Task: estimate the LC-ωPBE-D3(BJ)/SMD//B3LYP-D4 result for the aqueous cleavage of the Ga-O bond of Ga(OH)2(H2O)-OIn(OH)2(H2O) (a cluster model of an oxide of In, Ga, Zn or Sn, such as IGZO or ITO) by oxalic acid (3 additional explicit waters, etchant concentration 1 mol/L, via initial coordination of the entering group to the metal) (remark: this method missed its lab check; includes the metal's uptake of water; the metal may hold too few waters; forms with a further bridge, which can be much lower, were left out).
Answer: G(product complex) − G(separated reactants) at 25 °C -25.9 kJ mol⁻¹

Q: What does rev-vdW-DF2 give for Ir(CH$_{3}$NC(CH$_{3}$)NCH$_{2}$)(CO)$_{2}$* → Ir(CO)$_{2}$* + CH$_{3}$NC(CH$_{3}$)NCH$_{2}$* on Ir(111) (remark: this method missed its lab check)?
A: The activation energy from the adsorbed reactant is 0.28 eV.

Task: estimate the r2SCAN ΔSCF on r2SCAN+rVV10 geometries result for an Al atom (bonded to 2 C and Cl, and to N of the surface) of intact adsorbed AlMe2Cl on pristine AlN(10$\bar{1}$0) (coverage 1.08 × 10¹⁴ cm⁻²) (remark: its lab check passed, but had no case like this; at best metastable, as a reacted form is lower).
Answer: aluminum 2p3/2 core-electron binding energy shift (ΔCEBE) from the same level in the substrate 2.00 eV, initial-state part of BE(Al 2p3/2) − BE(substrate Al 2p3/2) 1.72 eV and relaxation contribution to the Al 2p3/2 chemical shift with respect to the substrate peak 0.28 eV

Q: What does transition-state theory on optB88-vdW//r2SCAN+rVV10 give for bis(tert-butylimido)bis(dimethylamido)molybdenum adsorbed on a full inhibitor layer of aniline (bound by aniline → C6H6N* + ½ H2; 4.5 per nm²) on pristine TiN(100) (1.78 nm² surface unit cell) (remark: not checked against measurements; its electronic state is in doubt; with estimated vibrations)?
A: The lg(k$_{des}$/s⁻¹), molecular desorption, T = 150 °C is 9.8, the lg(k$_{des}$/s⁻¹), molecular desorption, T = 250 °C is 11.7 and the lg(k$_{des}$/s⁻¹), molecular desorption, T = 350 °C is 13.0.

Q: What does PBEsol on r2SCAN geometries give for Se substituting for O at the I1 intrinsic stacking fault on (0001) in zinc(II) oxide in P6$_{3}$mc (in the q = 0 charge state) (remark: not checked against measurements)?
A: The segregation energy at the site closest to the fault plane (negative = bound) is -0.047 eV and the E$_{seg}$ at the most stable site near the fault, negative for binding is -0.057 eV.

Task: estimate the ωB97M-V/SMD//B3LYP-D4 result for the intermediate of the aqueous SiH(SiH$_{3}$)$_{2}$-GeH$_{3}$ + HF$_{2}$⁻ reaction (Si–Ge cleavage, SiGe cluster model) (3 further explicit waters, etchant at 1 mol/L, associative path; at this point: adduct).
Answer: Si-Ge Wiberg bond order (bond to the leaving group) 0.78, charge of the central Si in Knizia's intrinsic atomic orbital scheme 0.34 e, IAO atomic charge on the departing Ge atom 0.02 e and Si-F WBO (newly formed bond) 0.23

Task: estimate the RPBE//rev-vdW-DF2 result for Ta(NH$_{2}$)Br$_{3}$* → Ta(NH$_{2}$)Br$_{2}$* + Br* on the N-terminated ε-TaN(10$\bar{1}$1) surface (remark: this method puts whole depositions too far uphill).
Answer: reaction energy E$_{rxn}$, non-interacting separate adsorbates -0.84 eV

Q: What does HISS give for O vacancy in amorphous In–Ga–Zn–O with a cation ratio In:Ga:Zn of 1:1:4 (site average) (remark: a learned potential made the glass; not checked against measurements; in r2SCAN it would probably ionise first at most sites; a larger cell would probably lower r2SCAN's barrier at most sites)?
A: The minimum one-hop energy barrier for vacancy migration, charge 0 is 2.20 eV.

Task: estimate the harmonic transition-state theory on rev-vdW-DF2 result for the reaction Sc(CH$_{3}$)Cl$_{2}$* + H* → ScCl$_{2}$* + CH$_{4}$* on the Al/Sc-terminated Al$_{3}$Sc(111) surface (remark: this method missed its lab check on barriers; the saddle is only one stage's, and another may be higher; DFT didn't follow the whole path).
Answer: log10 of the site-normalized forward rate constant in s⁻¹ at unit coverages, 200 °C 5.0, log10 of the site-normalized forward rate constant in s⁻¹ at unit coverages, 300 °C 6.5, log10 of the site-normalized forward rate constant in s⁻¹ at unit coverages, 400 °C 7.5 and 300 °C reverse rate constant per site at unit coverages, log10(k/s⁻¹) 6.0

Q: What does rev-vdW-DF2 give for solid CH3NOSi (SMILES O=C=N[SiH3]) (4 formula units per primitive unit cell of the Pnma molecular crystal) (remark: this method missed its lab check on differences between like compounds; this functional's sublimation energies depend on the pseudopotentials)?
A: The static sublimation energy without vibrational contributions is 47.5 kJ mol⁻¹, the ΔH$_{subl}$ at T = 298 K is 41.5 kJ mol⁻¹, the cohesive energy of the crystal relative to unrelaxed molecules is 49.2 kJ mol⁻¹ and the molecular relaxation energy (gas-phase minimum minus isolated molecule at its crystal geometry) is -1.6 kJ mol⁻¹.

Task: estimate the DFT-PBEsol result for antipolar orthorhombic Pbca Hf$_{0.5}$Zr$_{0.5}$O$_{2}$ with a magnesium cation fraction of 6.25% and a compensating oxygen-vacancy concentration of 3.12% of O sites (relaxed lattice parameters and positions (zero stress), one Hf$_{15}$Zr$_{15}$Mg$_{2}$O$_{62}$ SQS, no configurational averaging) (remark: not checked against measurements).
Answer: energy referenced to the polar Pca21 structure -9.6 meV per formula unit

Task: estimate the a collision-limit estimate on PBE0-D3(BJ) result for the gas-phase reaction Cu(MeCp)2 → Cu(MeCp) + MeCp (remark: not checked against measurements).
Answer: log10 of an upper bound on the high-pressure rate constant in s⁻¹ at 200 °C -4.3, log10 of an upper bound on the high-pressure rate constant in s⁻¹ at 300 °C -0.2 and log10 of an upper bound on the high-pressure rate constant in s⁻¹ at 400 °C 2.7

Q: What does r2SCAN+rVV10 give for the ligand transfer F* + Hacac → acac* + HF, which hands acac to the added Zr atom (originally bonded to 6 F) on β-ZrF$_{4}$(100) decorated with a single ZrF$_{4}$ unit (surface unit cell of 1.54 nm²) (remark: not checked against measurements; a surface atom is also pulled from its site)?
A: The energy of reaction between the separated reactants and the separated products is -0.57 eV, the ΔE$_{rxn}$ (separated reactants → adsorbed products, before desorption) is -1.35 eV and the product desorption energy is 0.78 eV.

Task: estimate the DFT-PBEsol result for the band of the antisymmetric Si-C stretch of CH3 bonded to Si (mixed with the rock of CH3 bonded to Si; 2 modes per cell) at the reacting site after the step Si-H* + SiMe3(NMe2) → Si-SiMe3* + HNMe2 on 4H-SiC(0001) surface with each topmost Si atom terminated by one H (1.0 nm² supercell) (remark: the product may have lower forms).
Answer: average bond length for the stretching mode 1.885 angstrom

Task: estimate the DFT-r2SCAN result for a Zn atom (bonded to 4 O; 4.00 Å from the defect) at an O vacancy (charge +2; the missing O was bonded to 2 In and 1 Zn; nearest metals In at 2.1 Å, In at 2.4 Å, Zn at 2.7 Å, Ga at 3.1 Å and Zn at 3.4 Å) in amorphous In-Ga-Zn-O (In:Ga:Zn = 2:1:2) (remark: not checked against measurements; a learned potential made the glass; without the cell's charged background, about 0.2 eV higher per unit of positive charge; with the core hole its sign may differ).
Answer: initial-state Zn 1s core-level shift (CLS) from the mean Zn binding energy in the defect-free film 0.33 eV and initial-state contribution to the Zn 1s binding energy shift, referenced to the same atom with no defect present 0.22 eV

Task: estimate the DFT-HSE06 result for the complex formed by chlorine incorporated on the oxygen sublattice and a vacant oxygen site in corundum (aluminum oxide) (most stable geometry for each charge state) (remark: the pair may not be bound; the supercell may bias an open shell's anisotropy; its two charges lie on unlike sites or axes; not checked against measurements).
Answer: Fermi level above E$_{V}$ at which the stable charge state changes between +2 and +1, for a hydrostatic volume change of -1.5% 3.472 eV, Fermi level above E$_{V}$ at which the stable charge state changes between +2 and +1, for a hydrostatic volume change of +1.5% 3.621 eV, Fermi level above E$_{V}$ at which the stable charge state changes between +2 and +1, with -2% biaxial strain in the (001) plane 3.315 eV, Fermi level above E$_{V}$ at which the stable charge state changes between +2 and +1, with +2% biaxial strain in the (001) plane 3.573 eV, defect level E(+2/+1) − E$_{v}$ in the most stable orientation, uniaxially stressed along [100] to -1% strain 3.507 eV and defect level E(+2/+1) − E$_{v}$ in the most stable orientation, uniaxially stressed along [100] to +1% strain 3.586 eV

Q: What does r2SCAN+rVV10 give for a Ru monomer on the bare WC(0001) surface with W termination (remark: this method missed its lab check on barriers)?
A: The hopping diffusion barrier E$_{hop}$ along the lowest-barrier direction is 0.580 eV.

Task: estimate the optB88-vdW//rev-vdW-DF2 result for the reaction cyclo[CH2CH2CH2CHCH]* → cyclo[CH2CH2CHCHCH]* + H* on Mo(110) (remark: the same calculation in rev-vdW-DF2 missed its lab check).
Answer: activation energy from the adsorbed reactant 0.44 eV and TS energy vs. gas-phase reactant -1.29 eV

Q: What does r2SCAN+rVV10 give for GaN (wurtzite), Mg content 12.5% and Zr content 12.5% of cation sites (fully relaxed, single Ga$_{36}$Mg$_{6}$Zr$_{6}$N$_{48}$ SQS, single domain)?
A: The e33 (clamped-ion) is -0.81 C m⁻², the e33, ionic part is 2.52 C m⁻² and the clamped-ion elastic stiffness C33 is 396 GPa.

Q: What does DFT-r2SCAN give for a substitutional fluorine impurity (F_O) in amorphous In-Ga-Zn-O of composition In:Ga:Zn = 4:2:3 (Fermi level at the CB minimum, reservoirs ½F$_{2}$ and ½O$_{2}$) (remark: a learned potential made the glass; not checked against measurements)?
A: The standard deviation of the defect formation energy across sites (q = +1) is 0.29 eV.

Task: estimate the r2SCAN+rVV10 result for single Ru atom on freestanding monolayer h-BN with one B vacancy (adatom at its adsorption site, supercell with 71 sheet atoms).
Answer: highest occupied level relative to vacuum on the atom side -4.39 eV and LUMO energy relative to the vacuum level on the atom's side -3.42 eV

Task: estimate the CCSD(T)//ωB97X-D3(BJ) result for dissociative electron attachment to gas-phase SiHBr yielding H⁻ and SiBr (remark: not checked against measurements).
Answer: thermochemical threshold at 0 K 2.35 eV

Q: What does DFT-r2SCAN give for an O atom (bonded to 3 In and 1 Ga at 1.97 to 2.17 Å) in amorphous In-Ga-Zn-O (In:Ga:Zn = 2:1:1) (defect-free, melt-quenched sample 2) (remark: such values missed their lab check; a learned potential made the glass)?
A: The ¹⁷O quadrupole coupling C_Q (eQV_zz/h) is 2.74 MHz and the quadrupolar asymmetry is 0.87.

Task: estimate the rev-vdW-DF2 result for N(CH$_{3}$)$_{2}$ on the mixed cobalt/silicon-terminated CoSi (100) surface (remark: this method missed its lab check).
Answer: formation energy w.r.t. CH$_{4}$(g) + NH$_{3}$(g) + H$_{2}$(g) 0.76 eV